{"formula": "SrScPt2Zn", "sg": "F222", "xc": "DFT-r2SCAN", "V/N [Å³ per atom]": 21}
{"formula": "FrCs3I4", "sg": "Cmmm", "xc": "N12", "effective mass of electrons [m₀]": 0.35}
{"formula": "TaNbIn", "sg": "I4mm", "xc": "HSE12s", "density of electronic states g(E) within roughly 0.2 eV on either side of the Fermi level [states/eV per atom]": 0.557, "mean magnitude of the group velocity on the Fermi surface [10⁵ m/s]": 4.827}
{"formula": "NiSn4", "sg": "I4/mmm", "case": "(001) biaxial strain, ε_∥ = +2.4%, ε_⊥ = 0", "xc": "optB88-vdW", "calculated band gap [eV]": 0.0}
{"formula": "MgPb2Ge2S5", "sg": "R3m", "xc": "DFT-HSE06", "V/N [Å³ per atom]": 22}
{"formula": "Sr2PtAuZn2Si4", "sg": "C222", "xc": "DFT-PBEsol", "V/N [Å³ per atom]": 18}
{"formula": "Ta5Mo", "sg": "P4/mmm", "xc": "PBEsol+DMFT", "largest long-lived d-shell local moment in the paramagnetic state [μB]": 0.102, "highest instantaneous on-site magnetic moment of the d electrons [μB]": 1.717, "ratio of the quasiparticle effective mass to the band mass": 1.020}
{"formula": "Ba3SrAu2O4Br2", "sg": "Cm", "case": "on the lattice of Ba3SrAu2O4I2", "xc": "DFT-PBEsol", "static relative permittivity": 10}
{"formula": "ordered In0.5Al0.5P0.75As0.25", "sg": "R3m", "xc": "r2SCAN+D3(BJ)", "calculated minimum vertical band gap [eV]": 1.358}
{"formula": "CsCu2RhCl6", "sg": "R-3", "case": "at 6 GPa", "xc": "DFT-HSE06", "calculated band gap [eV]": 2.2}
{"formula": "SrMg5P4", "sg": "P-3m1", "xc": "vdW-DF", "V/N [Å³ per atom]": 22}
{"formula": "NaBrF2", "sg": "P63/mmc", "xc": "DFT-PBEsol", "enthalpy of formation [eV atom⁻¹]": -1.8}
{"formula": "Rh2PtCu3", "sg": "Amm2", "case": "+2.25% shear strain between [100] and [010]", "xc": "DFT-r2SCAN", "remark": "without LO-TO splitting", "highest optical phonon frequency at Γ [cm^-1]": 237}
{"formula": "NbPdGe", "sg": "I4mm", "xc": "DFT-PBEsol", "density of electronic states g(E) within roughly 0.2 eV on either side of the Fermi level [states/eV per atom]": 0.738, "mean magnitude of the group velocity on the Fermi surface [10⁵ m/s]": 3.225, "shear modulus (VRH average) [GPa]": 45.13, "Hill Young's modulus E_H [GPa]": 125.2, "C11 [GPa]": 235.7, "C12 [GPa]": 164.0}
{"formula": "Al3AsSb2", "sg": "P3m1", "case": "P = 2 GPa", "xc": "DFT-r2SCAN", "lowest zone-center optical phonon frequency (negative if imaginary) [cm^-1]": 48.28, "κ_l,avg (300 K) [W/m·K]": 38.78, "basal-plane (⊥ c) lattice thermal conductivity at room temperature [W/m·K]": 41.13, "c-axis κ_lat at room temperature [W/m·K]": 34.09, "direction-averaged lattice contribution to the thermal conductivity at room temperature with every element isotopically pure [W/m·K]": 39.61}
{"formula": "Sn3Si4C3", "sg": "R3m", "xc": "DFT-r2SCAN", "unit-cell edge length a [Å]": 3.653, "lattice constant c [Å]": 46.49, "calculated density [g/cm³]": 4.678, "average distance from each atom to its closest neighbor [Å]": 2.060, "minimum first-shell coordination distance d_min of Sn [Å]": 2.238, "longest Sn bond length in the first coordination shell [Å]": 2.814}
{"formula": "Sc4Al3N7", "sg": "R3m", "xc": "MS-B86bl", "calculated minimum vertical band gap [eV]": 1.689}
{"formula": "Ta2Mo3", "sg": "R-3m", "xc": "DFT-PBEsol", "V/N [Å³ per atom]": 16}
{"formula": "Pt5Au", "sg": "P4/mmm", "case": "P = 15 GPa", "xc": "DFT-HSE06", "lowest zone-center optical phonon frequency (negative if imaginary) [cm^-1]": 61.55}
{"formula": "TiTaGe", "sg": "Pmmn", "xc": "PET-OMAD-S (machine-learned potential)", "enthalpy of formation [eV atom⁻¹]": -0.5}
{"formula": "MnAl", "sg": "Pm-3m", "case": "biaxially strained by +1.6% in the (110) plane", "xc": "MACE-MPA-0 (machine-learned potential)", "V/N [Å³ per atom]": 13}
{"formula": "CaTiIr", "sg": "P4/nmm", "xc": "DFT-r2SCAN", "ρ_ab (phonon-limited, 300 K) [micro-ohm cm]": 72.55, "phonon-limited resistivity along the c axis at room temperature [micro-ohm cm]": 214.8, "electron-phonon interaction constant lambda": 0.732, "electronic MFP λ_e (T = 300 K) [nm]": 1.856}
{"formula": "ordered Mg0.5Zn0.5Se", "sg": "Pmma", "xc": "GW (G0W0 from r2SCAN)", "calculated band gap [eV]": 3.0}
{"formula": "ordered ZnGeP1.5Sb0.5", "sg": "C2", "case": "ε_[010] = -1.2%, uniaxial", "xc": "DFT-r2SCAN", "lowest zone-center optical phonon frequency (negative if imaginary) [cm^-1]": 82.20}